Calculated properties

Task: estimate the r2SCAN with semicore states result for an O atom (bonded to 1 In, 2 Ga and 1 Zn at 1.89 to 2.23 Å) in a-InGaZnO4 obtained at a quenching rate of 3 K ps⁻¹ (sample 3, generated by quenching, no defect introduced) (remark: such values missed their lab check; a learned potential made the glass).
Answer: C_Q(¹⁷O) -2.89 MHz